Simulation summary

orthorhombic Ga3Al5As8 (Pmm2, orthorhombic), neutral vacancy on the As sublattice (V_As) (site 5 of 6), 64-atom simulation cell, with respect to the elemental phases | HSE06 (remark: doubtful: it includes the strain energy of another functional's geometry) | defect formation energy 4.4 eV
tetragonal Ca2ZnGa3Al4 (P-4m2, tetragonal), neutral Al-on-Ga antisite (Al_Ga) (4-fold site), 30-atom simulation cell, with respect to the elemental phases | HSE06 (remark: doubtful: it includes the strain energy of another functional's geometry) | defect formation energy 0.2 eV
orthorhombic SrCaGa4O8 (Imm2, orthorhombic), neutral Sr-on-Ga antisite (Sr_Ga), 28-atom simulation cell, with respect to the elemental phases | PBEsol | defect formation energy 1.5 eV
tetragonal SrNi6P2 (P4/mmm, tetragonal), neutral Ni self-interstitial (Ni_i), 36-atom simulation cell, with respect to the elemental phases | r²SCAN+rVV10 (remark: doubtful: it includes the strain energy of another functional's geometry) | defect formation energy 1.4 eV
layered antiperovskite Li7O2Br3 (I4/mmm, tetragonal), neutral vacancy on the Br sublattice (V_Br) (12-fold site), 24-atom simulation cell, with respect to the elemental phases | BEEF-vdW (remark: doubtful: it includes the strain energy of another functional's geometry) | defect formation energy 4.0 eV
tetragonal Hf2Nb2CN3 (P4/mmm, tetragonal), neutral vacancy on the Hf sublattice (V_Hf) (next to 2 C and 4 N), 32-atom simulation cell, with respect to the elemental phases | PBEsol (remark: doubtful) | defect formation energy 3.6 eV
tetragonal La14AlSn (P4/mmm, tetragonal), neutral He interstitial (He_i), 32-atom simulation cell, with respect to the elemental phases | r2SCAN | defect formation energy 1.2 eV
monoclinic Mg6RhPt (C2/m, monoclinic), neutral Pt-on-Mg antisite (Pt_Mg) (4-fold site), 32-atom simulation cell, with respect to the elemental phases | PET-OMat-S (machine-learned potential) | defect formation energy -0.5 eV